Simulation summary

Crystal & Space group & System & Functional & Remark & Result \\
\hline
Ca2Fe2P2CN & Imma & - & HSE06 & - & mean atomic volume 14 Å3/atom \\
Mg4RhPd2Au & R-3m & (11-20) surface, 8.9 Å film & r²SCAN & - & vacuum work function 4.2 eV \\
Co3LiGa2 & P4/mmm & - & r²SCAN & doubtful & bulk modulus B 132 GPa \\
AgHg$_{2}$InSe$_{3}$S & Cm & - & r²SCAN & - & ΔE$_{f}$ -0.4 eV atom⁻¹ \\
MgY3Pd2CuAl2 & Amm2 & neutral Mg-on-Al antisite, 36-atom cell & r2SCAN+SOC & - & N(E) within ~0.4 eV of E$_{F}$ 0.593 states/eV per atom \\
Al$_{3}$B$_{2}$As$_{5}$ & Cm & - & HSE12s & - & calculated widest band gap in the vicinity of the Fermi level 1.375 eV; calculated electronic gap between occupied and empty levels 1.375 eV \\
MgMoFe$_{4}$ & F$\bar{4}$3m & titanium on the molybdenum site, 1 of 4 replaced & PBEsol+DMFT & - & largest screened d-shell local moment in the paramagnetic phase 1.102 μ_B; max. d-shell μ$_{inst}$ 2.072 μ_B \\
Ba$_{3}$Y$_{2}$O$_{6}$ & I4/mmm & (101) facet, t$_{film}$ = 12.8 Å & LDA & - & ionization potential (IP) 4.0 eV \\
PuPd$_{2}$Si$_{2}$ & I4/mmm & (100) facet, t$_{film}$ = 6.1 Å & PBEsol+SOC & not the ground state & magnetization M 1.0 Bohr magnetons per atom \\
CaLaNi$_{4}$Ge$_{2}$ & P$\bar{6}$m2 & - & PBEsol & - & N(E) within ~0.4 eV of E$_{F}$ 0.639 states/eV per atom \\
NbMoS$_{4}$ & - & aluminum on the molybdenum site in a sheet, +4% in-plane biaxial strain, 16.7% Al doping & r2SCAN+rVV10 & - & N(E) within ~0.4 eV of E$_{F}$ 0.360 states/eV per atom \\
Pt$_{4}$Pd$_{3}$Al & Fmmm & - & PBEsol & - & mean atomic volume 15 Å3/atom \\
Rh2Pd13 & P-1 & (010) surface, 11.6 Å film & r²SCAN & - & ⟨d$_{NN}$⟩ 2.701 Å; film thickness t from the outermost nuclear positions 10.42 Å; shortest nearest-neighbor distance 2.665 Å \\
Mg$_{3}$PdGa$_{2}$Al$_{3}$ & P31m & neutral aluminum vacancy defect, 27-atom supercell & rMS-RPBEl & - & N(E) within ~0.4 eV of E$_{F}$ 0.368 states/eV per atom \\
magnesium molybdate & C2/c & - & PET-MAD-S 1.6+D3(BJ) (machine-learned potential) & without LO-TO splitting & highest phonon wavenumber at q = 0 (without LO–TO splitting) 913 cm-1 \\
TaNbW$_{4}$ & P$\bar{3}$m1 & titanium on the tantalum site, 1 of 6 replaced & r2SCAN+SOC & doubtful: it includes the strain energy of another functional's geometry & substitutional energy 0.2 eV \\